Calculated properties

| Compound | Space group | System | Functional | Remark | Substitutional energy [eV] |
|---|---|---|---|---|---|
| scheelite-type calcium molybdenum oxide | - | point defect Cr_Ca, 1/4 substitution | r2SCAN meta-GGA | - | 4.89 |
| tetragonal ScAl2Si | P4/mmm, no. 123 | point defect Ga_Al, 1/16 substitution | DFT (PBEsol) | - | -0.13 |
| MgLaCuGa | F-43m | Cd substituting for Mg, 1 in 8 | r²SCAN+SOC | - | 0.08 |
| CoAu2Cu3Sn6 | P3m1 | Zn substituting for Cu (next to 1 Co, 1 Cu and 6 Sn), 1 in 9 | DFT (PBEsol) | - | 0.01 |
| LiNbO2 | R3m | Ta substituting for Nb, 1 in 13 | DFT (PBEsol) | - | 0.07 |
| Y4ScS4 | I4/m | In substituting for Sc, 1 in 4 | DFT (PBEsol) | - | 2.30 |
| Ta3W4Cr | P4/mmm | Mo substituting for Cr, 1 in 4 | MACE-MPA-0 (machine-learned potential) | - | -0.40 |
| hexagonal NbAu2 | P6/mmm, no. 191 | point defect Si_Au, 1/18 substitution | DFT (PBEsol) | doubtful | 0.54 |
| BaSrMnO4 | I4mm | Pb substituting for Sr, 1 in 4 | AM05 | doubtful: it includes the strain energy of another functional's geometry | 4.14 |
| rhombohedral ordered Mg0.5Zn0.5Se0.5Te0.5 | R3m, no. 160 | point defect As_Se, 1/7 substitution | vdW-DF3-opt2 | doubtful: it includes the strain energy of another functional's geometry | 2.44 |
| monoclinic Ir3PtGe4 | Pm, no. 6 | point defect Al_Ge (next to 4 Ir and 2 Pt), 1/16 substitution | r²SCAN+SOC | doubtful: it includes the strain energy of another functional's geometry | -0.65 |
| double perovskite Sr2LuBiO6 | - | point defect Hf_Lu, 1/4 substitution | DFT (PBEsol) | - | -0.60 |
| FeSi-type RuSi | P213 | S substituting for Ru, 1 in 16 | SCAN+rVV10 | doubtful: it includes the strain energy of another functional's geometry | 3.80 |
| RhCo3PtAg | Cm | Cu substituting for Ag, 1 in 6 | r2SCAN meta-GGA | - | -0.61 |
| rhombohedral Zr4RhCu3 | R-3m, no. 166 | point defect Pt_Rh, 1/4 substitution | optB88-vdW | doubtful: it includes the strain energy of another functional's geometry | -0.40 |
| monoclinic Mg3Pb4S3Se4 | Cm, no. 8 | point defect Sb_Se (site 4 of 4), 1/12 substitution | N12 | doubtful: it includes the strain energy of another functional's geometry | 2.15 |